AgHf₂Pd₃Zr₆ (P4/mmm, No. 123) was studied in DFT (r2SCAN), where its net spin moment equals 0.00 Bohr magnetons per atom.
Within r2SCAN+rVV10, AlEu₂Li (P4/mmm, No. 123) is found to have a net spin moment of 0.00 Bohr magnetons per atom.
Within r2SCAN+rVV10, ThSiO4 (P21/c) is found to have a net spin moment of 0.00 Bohr magnetons per atom.
Within r2SCANh, Bi₁₇InO₃₆Sc₆ (P1, No. 1) is found to have a net spin moment of 0.00 Bohr magnetons per atom.
Within r2SCAN+rVV10, PdCrTe4 (P2/m) is found to have a net spin moment of 0.00 Bohr magnetons per atom.
HgSe₄Tb₅ (I4/m, No. 87) was studied in r2SCAN+rVV10 (remark: 4f moments left out), where its net spin moment equals 0.00 Bohr magnetons per atom.
Fe₄₈Sn₁₅Ti (Fmm2, No. 42) was studied in DFT (r2SCAN), where its net spin moment equals 1.97 Bohr magnetons per atom.
Within DFT (r2SCAN), MoNb₃ (P4/mmm, No. 123) is found to have a net spin moment of 0.00 Bohr magnetons per atom.